Computed values

According to DFT (PBE), trigonal InGaPAs in P3m1, #156 (-3% [0001] uniaxial strain) has an average lateral strain of 0.620 %.

According to DFT (PBE), t-zirconium dioxide (-0.5% [001] uniaxial strain) has an average lateral strain of 0.048 %.

According to PBE+D3(BJ), trigonal PbZnSSe in P3m1, #156 (-1.5% [1-100] uniaxial strain) has an average lateral strain of 0.414 %.

At the DFT (PBEsol) level, hexagonal lanthanum scandate (LaScO3) in P63/mmc, #194 (+2% [0001] uniaxial strain) shows an average lateral strain of -0.619 %.

At the DFT (PBEsol) level, trigonal MgCdZn8O10 in P3m1, #156 (+1% [1-100] uniaxial strain) shows an average lateral strain of -0.363 %.

According to DFT (PBE), rhombohedral Li2TaNbO6 in R-3, #148 (-1.5% [1-100] uniaxial strain) has an average lateral strain of 0.325 %.

At the DFT (PBEsol) level, Co3Pt2Pd in P4/mmm (+0.8% uniaxial strain along [110]) shows an average lateral strain of -0.283 %.

According to DFT (PBE), rhombohedral SnSi7C8 in R3m, #160 (-1% [0001] uniaxial strain) has an average lateral strain of 0.109 %.

According to DFT (r2SCAN), 8H-ZnS in P63mc (+2% uniaxial strain along [0001]) has an average lateral strain of -0.470 %.

According to DFT (PBEsol), trigonal Ge3Si in P3m1, #156 (-2.4% [1-100] uniaxial strain) has an average lateral strain of 0.519 %.

At the DFT (LDA) level, hexagonal Ta3AlC2 in P63/mmc, #194 (-1.5% [0001] uniaxial strain) shows an average lateral strain of 0.383 %.

At the DFT (PBE) level, GeSi6C6Sn in R3m (-2% uniaxial strain along [11-20]) shows an average lateral strain of 0.371 %.